Computed values

When orthorhombic Na$_2$LiCr$_4$O$_8$ in Pmmn is calculated with PBE+U, the magnetization M is 0.7 μ_B/atom.

We ran LDA on an ultrathin sheet of HfVS$_4$ and found that its magnetization M is 0.1 μ_B/atom.